{"compound": "wurtzite GaN", "system": "Be_{i}–P_{N} complex, charge state +2, Cs symmetry", "method": "DFT (r2SCAN)", "average Be–N bond length over 3 bonds to the defect Be [Å]": 1.699, "net integrated spin magnetization [Bohr magnetons]": 0}